crystal & case & functional & remark & result \\
\hline
Si(111)-F surface with 6.9 nm⁻² of additional adsorbed F on top of one F per top Si atom & 1.15 nm² cell & r²SCAN+rVV10 & a rebuilt layer, which a real surface needn't reach & n$_{bb}$,broken per simulation cell 7 \\
initially bare anatase TiO2(001), after replacing 5.5 O per nm² by S & 1.28 nm² cell & r²SCAN+rVV10 & the starting surface has a lower form & avg. Bader partial charge, added S on 2 Ti -0.90 e; r(S-Ti), average bond length for added S atoms bonded to 2 Ti 2.312 angstrom \\
amorphous In-Ga-O with In:Ga = 1:1 & In atom (neighbours O at 2.10, 2.12, 2.13, 2.13 and 2.20 Å; nearest metal Ga at 2.95 Å; 2.36 Å from the defect) at an O vacancy (charge +2; the missing O was bonded to 1 In and 2 Ga; nearest metals Ga at 1.9 Å, Ga at 2.1 Å, In at 2.4 Å, In at 3.4 Å and In at 3.6 Å) & HSE06 ΔSCF on r²SCAN geometries & not checked against measurements; a learned potential made the glass; without the cell's charged background, about 0.2 eV higher per unit of positive charge & In 3d BE shift vs. mean In BE of the defect-free film 0.70 eV \\
β-Si$_{3}$N$_{4}$(0001) with NH$_{2}$ at 6.0 × 10¹⁴ cm⁻² and NH at 6.0 × 10¹⁴ cm⁻² & reaction N-W(NtBu)2(NMe2)* + N2H4 → N-W(NtBu)2(NHNH2)* + HNMe2 (co-reactant's ligand exchange; following N-H* + W(NtBu)2(NMe2)2 → N-W(NtBu)2(NMe2)* + HNMe2; the grafted W is bonded to one NH of the surface), 1.50 nm² cell & RPBE//r²SCAN+rVV10 & not checked against measurements & reactant adsorption energy (negative if bound) 0.02 eV; ΔE from infinitely separated reactants to infinitely separated products -0.14 eV; reaction energy from separated reactants to separated products at the most favorable site found -0.23 eV; net energy change for adsorption plus surface reaction, starting from separated reactants and excluding product desorption 0.77 eV; energy change on desorption of the product molecule (adsorbed → gas) -0.92 eV \\